Simulation summary

HISS predicts that CuSr2O4 in I4/mmm has a V/N of 12.8 Å³ per atom.
HISS predicts that MgMo2O4 in Fd-3m has a V/N of 11.0 Å³ per atom.
GGA-PBEsol gives PtSnS3Se in C2/m a K0 of 43 GPa.
optB86b-vdW predicts that AcBaO2I in I4mm has a V/N of 26.5 Å³ per atom.